First-principles data

r²SCAN+rVV10 run on HfSe3(101)/PdSe(001) interface finished: work of separation = 0.642 J/m², shortest distance across = 2.45 Å, interface dipole = -0.129 eV
r²SCAN+rVV10 run on hexagonal Co(0001)/hexagonal BN(0001) interface, fit 2 (remark: this method failed a lab check: work of separation) finished: work of separation = 0.446 J/m²
r²SCAN+rVV10 run on R-3m CaGa2As2(10-14) on P-3m1 AgScSe2(10-12) finished: work of separation = 1.08 J/m², shortest distance across = 2.50 Å, interface dipole = -0.768 eV
r²SCAN+rVV10 run on InP(110)/BaPdS2(110) interface finished: work of separation = 0.556 J/m², shortest distance across = 2.76 Å, interface dipole = 1.60 eV
r²SCAN+rVV10 run on P4/mmm MnPt(001) on Pm-3m BaZrO3(100) (remark: this method failed a lab check: work of separation) finished: work of separation = 1.68 J/m²
r²SCAN+rVV10 run on CaZrO3(100)/SnO2(100) interface, fit 2 finished: work of separation = 2.10 J/m², shortest distance across = 2.00 Å, interface dipole = -1.79 eV
r²SCAN+rVV10 run on Fm-3m NbC(100) on Fm-3m Pt(100) finished: work of separation = 3.46 J/m², shortest distance across = 2.14 Å, contact potential = -2.13 eV
r²SCAN+rVV10 run on InSb(110)/RbLaO2(0001) interface, fit 2 finished: work of separation = 0.288 J/m², shortest distance across = 3.60 Å, interface dipole = 2.25 eV
r²SCAN+rVV10 run on KCl(110)/ZnSnSb2(110) interface, fit 2 finished: work of separation = 0.453 J/m², shortest distance across = 2.68 Å, interface dipole = -1.67 eV
r²SCAN+rVV10 run on SnO2(100)/Ba2ZrO4(001) interface, fit 2 finished: work of separation = 0.467 J/m², shortest distance across = 2.77 Å, interface dipole = 1.74 eV
r²SCAN+rVV10 run on W(110)/orthorhombic perovskite-structured CaTiO3(100) interface (remark: this method failed a lab check: a work of adhesion's change between two substrates) finished: work of separation = 2.03 J/m², work of adhesion (at most twice the metal's surface energy) = 2.03 J/m², contact angle = 119 degrees
r²SCAN+rVV10 run on C2/c Y2MoO6(100) on P-4m2 Ga2AsP(001) [zincblende (100)] finished: work of separation = 0.690 J/m², shortest distance across = 1.97 Å, interface dipole = -0.654 eV
r²SCAN+rVV10 run on InGaN2(100) [wurtzite (11-20)]/AlNbO4(001) interface finished: work of separation = 0.938 J/m², shortest distance across = 1.98 Å, interface dipole = -0.434 eV
r²SCAN+rVV10 run on RbCl(100)/Li2CN2(101) interface finished: work of separation = 0.385 J/m², shortest distance across = 2.44 Å, interface dipole = -0.308 eV
r²SCAN+rVV10 run on MgBr2(0001)/CsS(010) interface finished: work of separation = 0.157 J/m², shortest distance across = 3.38 Å, interface dipole = -0.0939 eV
r²SCAN+rVV10 run on ZnTe(110)/SrGd2O4(001) interface finished: work of separation = 0.525 J/m², shortest distance across = 1.93 Å, interface dipole = 0.948 eV
r²SCAN+rVV10 run on Nb3Si2(110)/Ca3GeO(100) interface (remark: this method failed a lab check: work of separation) finished: work of separation = 2.00 J/m²
r²SCAN+rVV10 run on Im-3m Fe(100) on P42/mnm ZnF2(110) (remark: this method failed a lab check: work of separation) finished: work of separation = 1.10 J/m²
r²SCAN+rVV10 run on BaF2(111)/InSe(0001) [P6_3/mmc] interface finished: work of separation = 0.216 J/m², shortest distance across = 3.08 Å, interface dipole = -0.239 eV
r²SCAN+rVV10 run on Au(100)/BaS(100) interface (remark: this method failed a lab check: work of separation) finished: work of separation = 0.886 J/m²
r²SCAN+rVV10 run on cubic CdSe(110)/LaCuOSe(100) interface finished: work of separation = 0.542 J/m², shortest distance across = 2.69 Å, interface dipole = 0.783 eV
r²SCAN+rVV10 run on Pnma Ru4Si3(001) on P-3m1 MgI2(0001) (remark: this method failed a lab check: work of separation) finished: work of separation = 0.479 J/m²
r²SCAN+rVV10 run on Ta(110)/anti-rutile-structured Ti2N(101) interface finished: work of separation = 3.79 J/m², work of adhesion (at most twice the metal's surface energy) = 3.79 J/m², contact angle = 71.0 degrees, spacing = 1.88 Å
r²SCAN+rVV10 run on LiF(100)/NaLuS2(10-14) interface finished: work of separation = 0.455 J/m², shortest distance across = 2.32 Å, interface dipole = -1.36 eV